BEEF-vdW gives Cd3Zn4S3Te4 (R3m) (remark: doubtful: it includes the strain energy of another functional's geometry) a formation energy of -0.51 eV per atom.
MACE-MPA-0 (machine-learned potential) gives Ba2GaSnAs (P2_1/m) a shear modulus (Hill average) of 12.28 GPa, a Young's modulus (Hill average) of 31.19 GPa, a Poisson's ratio (Hill average) of 0.270, a longitudinal speed of sound in a polycrystal of 2.806 km/s, a transverse speed of sound in a polycrystal of 1.576 km/s and an elastic Debye temperature of 157.9 K.